Computed values

crystal; method; remark; heat of formation [eV/atom]
hexagonal ZrO; HSE06; doubtful: it includes the strain energy of another functional's geometry; -2.8